crystal  symmetry  case  method  remark  result
ScAgGa  P31m, #157  -  hybrid DFT (HSE06)  -  density of states within about 0.4 eV of the Fermi energy 0.323 states/eV per atom
LaRhGa5  P4/mmm, #123  -  DFT-PBEsol  -  density of states within about 0.4 eV of the Fermi energy 0.347 states/eV per atom
Ag2CuTiS4  I-42m  neutral Ag vacancy, 40-atom cell  WC  doubtful: the average over energy may be far from the value at the Fermi level itself, and can even change the other way  density of states within about 0.4 eV of the Fermi energy 0.594 states/eV per atom
Rh3CuGa4  C2/m, #12  Co_Rh center (12-fold site), 1 out of 12  DFT (r2SCAN)  -  density of states within about 0.4 eV of the Fermi energy 0.311 states/eV per atom
Co2PdNiTe6  R3, #146  neutral Vac_Te center (site 2 of 2), supercell size: 30 atoms  SG4  -  density of states within about 0.4 eV of the Fermi energy 0.721 states/eV per atom
Au3Cu  Pmmn, #59  Ni_Au center (site 2 of 2), 1 out of 24  hybrid DFT (HSE06)  -  density of states within about 0.4 eV of the Fermi energy 0.243 states/eV per atom
CaNi2Ga  P63/mmc, #194  neutral Vac_Ni center, supercell size: 32 atoms  optB86b-vdW  -  density of states within about 0.4 eV of the Fermi energy 0.610 states/eV per atom
AuAl  P4/nmm, #129  neutral Vac_Au center, supercell size: 32 atoms  HISS  -  density of states within about 0.4 eV of the Fermi energy 0.217 states/eV per atom
Y2PtSi3  P6/mmm, #191  Hf_Y center (next to 12 Si), 1 out of 8  DFT-PBEsol  -  density of states within about 0.4 eV of the Fermi energy 0.326 states/eV per atom
MgMn6P4  P-6m2, #187  neutral Mg_P center (6-fold site), supercell size: 33 atoms  r²SCAN+rVV10  -  density of states within about 0.4 eV of the Fermi energy 0.479 states/eV per atom; spin polarization around the Fermi energy -7.09 %; total magnetic moment per cell 43.15 μ_B; largest on-site spin moment 2.969 μ_B
Sc3As2  Pnma, #62  neutral Vac_As center (8-fold site), supercell size: 40 atoms  DFT-PBEsol  -  density of states within about 0.4 eV of the Fermi energy 0.868 states/eV per atom
BaPdGeSi2  I4mm, #107  -  DFT-PBEsol  -  density of states within about 0.4 eV of the Fermi energy 0.340 states/eV per atom
Cu8GaSi2  Immm  -  DFT (LDA)  -  density of states within about 0.4 eV of the Fermi energy 0.263 states/eV per atom
MgHf2Pd9  P4/mmm  Li substituting for Pd (site 2 of 4), 1 in 18  HISS  -  density of states within about 0.4 eV of the Fermi energy 0.168 states/eV per atom
Hf4CoAg  P4/mmm  Au substituting for Ag, 1 in 4  DFT-PBEsol  -  density of states within about 0.4 eV of the Fermi energy 0.748 states/eV per atom; total magnetic moment per cell 0.000 μ_B; largest on-site spin moment 0.000 μ_B; spin polarization around the Fermi energy -6.01 %
TaNbSn  I4mm, #107  neutral Vac_Nb center, supercell size: 27 atoms  DFT (r2SCAN)  -  density of states within about 0.4 eV of the Fermi energy 0.516 states/eV per atom
Mg3Zr2  R-3m, #166  Cd_Mg center (next to 9 Mg and 3 Zr), 16.7% Cd-doped  r²SCAN+SOC  -  density of states within about 0.4 eV of the Fermi energy 0.668 states/eV per atom
Ta7In  Cmmm  Hg substituting for In, 16.7% Hg  DFT-PBEsol  -  density of states within about 0.4 eV of the Fermi energy 0.833 states/eV per atom
Hf4Zr3C2N5  P1  neutral Zr vacancy (site 1 of 3), 42-atom cell  DFT (r2SCAN)  -  density of states within about 0.4 eV of the Fermi energy 0.235 states/eV per atom
ZrNb2Si2C5  P3m1, #156  P_Si center (site 2 of 2), 1 out of 8  hybrid DFT (HSE06)  -  density of states within about 0.4 eV of the Fermi energy 0.244 states/eV per atom
Ca2RhN2  I4/mmm, #139  neutral H_i center, supercell size: 25 atoms  r²SCAN+SOC  -  density of states within about 0.4 eV of the Fermi energy 0.625 states/eV per atom
TiZnIn2  P4/mmm, #123  Li_Zn center, 1 out of 8  DFT (LDA)  -  density of states within about 0.4 eV of the Fermi energy 0.420 states/eV per atom
platinum dibismuthide  P-3m1, #164  Sb_Bi center, 16.7% Sb-doped  DFT (r2SCAN)  -  density of states within about 0.4 eV of the Fermi energy 0.525 states/eV per atom
Y3SeS2  P-3m1  Hf substituting for Y (next to 6 S), 1 in 12  hybrid DFT (HSE06)  -  density of states within about 0.4 eV of the Fermi energy 0.425 states/eV per atom
PdNiSn  P21/m, #11  -  DFT (r2SCAN)  -  density of states within about 0.4 eV of the Fermi energy 0.384 states/eV per atom
ZrTiAg  Cm  -  DFT-PBEsol  -  density of states within about 0.4 eV of the Fermi energy 0.861 states/eV per atom
ZrIr2Ni  P4/mmm, #123  Co_Ni center, 1 out of 8  DFT-PBEsol  -  density of states within about 0.4 eV of the Fermi energy 0.773 states/eV per atom
HfTaVSi6  P2  Nb substituting for Ta, 1 in 4  vdW-DF2  -  density of states within about 0.4 eV of the Fermi energy 0.298 states/eV per atom
Ru4Al23Pb  Cm, #8  -  r²SCAN+SOC  -  density of states within about 0.4 eV of the Fermi energy 0.273 states/eV per atom
Zr2Zn3Al3  Pmmm, #47  neutral Zr_Zn center (next to 4 Al, 4 Zn and 4 Zr), supercell size: 32 atoms  DFT (r2SCAN)  -  density of states within about 0.4 eV of the Fermi energy 0.348 states/eV per atom
WCoPt  Imm2  neutral W-on-Co antisite, 27-atom cell  DFT (r2SCAN)  -  density of states within about 0.4 eV of the Fermi energy 0.795 states/eV per atom
Mn3Ni  Fmmm, #69  -  DFT (r2SCAN)  doubtful  density of states within about 0.4 eV of the Fermi energy 0.626 states/eV per atom; spin polarization around the Fermi energy -40.73 %; largest on-site spin moment 3.792 μ_B